Simulation summary

## surface-fluorinated (-111)-oriented monoclinic HfO2 (fluorine areal density 18.3 nm⁻²), surface Hf atom (bonded to 4 F and 4 O; 2.2 Å below the adsorbate-free surface's top heavy atom) beside intact adsorbed MeSH, coverage 0.76 per nm²
r2SCAN ΔSCF on r2SCAN+rVV10 geometries results
remark: its lab check passed, but had no case like this; the surface is metastable, as it has a lower form; a bond of the surface opens; less sure for a transition metal in a compound
Hf 4f7/2 chemical shift referenced to the substrate's own Hf 4f7/2 line: 0.98 eV
Hf 4f7/2 initial-state shift vs. the substrate line: 0.66 eV
final-state relaxation term in BE(Hf 4f7/2) − BE(substrate Hf 4f7/2): 0.32 eV

## (101)-oriented α-cristobalite SiO2 with a single-silanol surface concentration of 4.9 × 10¹⁴ cm⁻², Hf atom (in C4H11HfO2; bonded to H and 2 O, and to 2 O of the surface) of the adsorbed product of the step O-Hf(OEt)3* → O-HfH(OEt)2* + MeCH=O (earlier: Hf(OEt)4 monomer binds at O-H and loses OEt as EtOH), coverage 0.61 per nm²
PBEsol ΔSCF on r2SCAN+rVV10 geometries results
remark: not checked against measurements; the product may have lower forms; less sure for a transition metal in a compound
core-level Hf 4f7/2 binding-energy shift (relative to Hf bonded to 4 O in gaseous Hf(OEt)4): 0.50 eV